Computed values

With SevenNet-0 (machine-learned potential), we obtain for an arsenic dopant on a germanium site (site 1 of 3) in SnGe₇ (R3, #146) (1 of 28 replaced) a substitution energy of -0.1 eV.
Calculations on a neutral yttrium vacancy defect in Y₂CrMnO₆ (P2₁/c, #14) (calculated in a cell of 40 atoms) with r²SCAN (remark: not the ground state) yield a mean outward shift of the defect site's first shell of neighbours of 0.171 Å and a largest shift of a host atom of 0.262 Å.